yttrium cadmium fluoride (Y4Cd3F18) (I-43m) was studied in DFT (PBEsol), where its magnetic moment equals 0.0 μB per atom.

Within DFT (r2SCAN), indium aluminum oxide (InAlO3) (P6_3/mmc) (temperature: 300, carriers: electrons, doping: 19) is found to have a mobility of electrons at 300 K by AMSET along the second-best axis of 298 cm²/(V s), a share of polar phonons in the pure crystal's scattering of electrons at 300 K of 96 %, a rate at which polar phonons scatter electrons in the pure crystal at 300 K of 19.3 per ps, a mobility with 10¹⁹ electrons per cm³ at 300 K by AMSET of 149 cm²/(V s), a conductivity with 10¹⁹ electrons per cm³ at 300 K by AMSET of 239 S/cm and a peak power factor with electrons at 300 K by AMSET along the best axis of 3.8 μW/(cm K²).

Sr7CuTa4V4O24 (P1) was studied in r²SCAN+U, where its largest atomic moment equals 1.48 μB, its magnetisation equals 0.17 T and its lead of parallel spins over the best other order equals 2 meV per magnetic atom.

Na7AgSi4O12 (P1) was studied in DFT (r2SCAN), where its hole self-trapping energy equals 1.19 eV and its depth of the self-trapped hole's level equals 2.49 eV.

Within hybrid DFT (HSE06), yttrium molybdenum nitride (Y2MoN4) (Pnma) is found to have a formation energy of -1.3 eV per atom.

hexagonal Mn5Si3 (P63/mcm) was studied in DFT (r2SCAN), where its bulk modulus equals 147 GPa.

the Lu-Cu-Al compound Lu2CuAl (P4/mmm) was studied in DFT (PBEsol), where its volume equals 20 Å³ per atom.

The (100) surface of platinum germanide (Pt8Ge) (I4/mmm) was studied in DFT (r2SCAN), where its surface energy equals 1.7 J/m².

The (10-1) surface of molybdenum arsenide (Mo10As7) (Pm) was studied in DFT (r2SCAN), where its surface energy equals 1.0 J/m².

BiPtTe (P3m1) was studied in r²SCAN+D4, where its mean surface energy of the equilibrium shape equals 0.59 J/m², its share of the equilibrium shape on its main form of face equals 42 %, its flatness of the equilibrium shape equals 1.82, its elongation of the equilibrium shape equals 1, its sphericity of the equilibrium shape equals 0.87 and its formation energy of a 5 nm particle equals -0.229 eV per atom.

Within r²SCAN+rVV10, cesium thallium fluoride (CsTl3F4) (Pm) is found to have a formation energy of -2.1 eV per atom.

Zr2Ge2SbTe(112) surface (P4/nmm) was studied in DFT (r2SCAN), where its work function equals 4.3 eV.

Within DFT (r2SCAN), the (001) surface of calcium orthovanadate (Ca3V2O8) (Fddd) (remark: perhaps lowered by a distortion) is found to have a surface energy of 0.8 J/m².

Within the study of a defect (r²SCAN, against HSE06's band edges), Ni(Cu) in lithium copper sulfide (Li5CuS3) (C2/c) is found to have a defect's formation energy in mid-gap, under the growth that favours it of 0.99 eV.

Within DFT (r2SCAN), lead hafnium nitride (Pb4Hf9N6) (R-3m) is found to have a formation energy of -1.2 eV per atom.

CdGaSbTe (R3m) was studied in r²SCAN+rVV10, where its volume equals 31 Å³ per atom.

Within r²SCAN with the RPA's correction, the Ta-Pt-Zn compound TaPt5Zn (P4/mmm) is found to have a mean energy of a set of vacancies with the RPA's correction of 1.73 eV.

KSbO2 (C2/c) was studied in hybrid DFT (HSE06), where its calculated band gap equals 2.9 eV.

Experimentally, CdGeAs2 (I-42d) has a bulk modulus of 69.7 GPa. Within DFT (r2SCAN), chalcopyrite cadmium germanium arsenide is found to have a bulk modulus of 61 GPa.

LaY3Hf2Ta2N10 (P1) was studied in DFT (r2SCAN), where its bulk modulus equals 149 GPa.

InSn2Te2I (Cmcm) was studied in r²SCAN+rVV10, where its formation energy equals -0.3 eV per atom.

Within DFT (r2SCAN), Ni13Pt8Si2B6 (Fm-3m) is found to have a bulk modulus of 251 GPa.

tantalum tungsten gold telluride (Ta4W2AuTe) (Cmcm) was studied in DFT (r2SCAN), where its mean surface energy of the equilibrium shape equals 0.95 J/m², its share of the equilibrium shape on its main form of face equals 66 %, its flatness of the equilibrium shape equals 3.98, its elongation of the equilibrium shape equals 1.01, its sphericity of the equilibrium shape equals 0.67 and its formation energy of a 5 nm particle equals 0.106 eV per atom.

Within DFT (r2SCAN), hafnium tantalum carbide (Hf2TaC3) (I4/mmm) is found to have a bulk modulus of 276 GPa.

Within DFT (r2SCAN), potassium copper sulfide (K3CuS2) (I4_132) is found to have a formation energy of -1.0 eV per atom.

Within r²SCAN+rVV10, Th2SiC (R-3m) is found to have a formation energy of -0.5 eV per atom.

In31Sn8SbS32 (R3) was studied in HSEsol, where its magnetic moment equals 0.0 μB per atom.

La6Ac2O10NF (Pm) was studied in hybrid DFT (HSE06), where its calculated band gap with spin-orbit coupling equals 3.79 eV.

Within a learned potential, on a structure that the potential relaxed and DFT didn't, the Rb-Au-Ga compound RbAu3Ga4 (P4/mmm) is found to have a volume by a learned potential, on a structure that it relaxed and DFT didn't of 21.16 Å³ per atom, a formation energy by a learned potential, on a structure that it relaxed and DFT didn't of -0.196 eV per atom and an energy above rivals by a learned potential, on a structure that it relaxed and DFT didn't of 68 meV per atom.

Within an optimally tuned hybrid (PBE-based), Y2HfS5 (Pnma) is found to have a tuned share of exact exchange at short range of 26.4 % and a spread of the Wannier function that it's tuned on of 2.47 Å².

Within DFT (r2SCAN), Li4ZnTeO6(010) surface (C2/c) is found to have a surface energy of 1.0 J/m².

Y4GeTe3 (Cmmm) was studied in DFT (r2SCAN), where its bulk modulus equals 64 GPa.